PBE with spin-orbit coupling in second variation predicts that K₂ReBr₂Cl₄ (I4/mmm) has a μ_orb(PBE) of the highest-moment atom of -0.138 μ_B. PBE with spin-orbit coupling in second variation predicts that Fe₂Ir₂Al (I4/mmm) has a μ_orb(PBE) of the highest-moment atom of 0.043 μ_B. PBE with spin-orbit coupling in second variation gives HfMnP (Pnma) a μ_orb(PBE) of the highest-moment atom of 0.060 μ_B. PBE with spin-orbit coupling in second variation gives Mn₅Co₂PtAs₂ (P4₂/mmc) a μ_orb(PBE) of the highest-moment atom of 0.016 μ_B.